Computed values

With PBEsol, we obtain for S4 Se4 Sn3 Ti1 (C2/m) a formation energy of -0.5 eV/atom.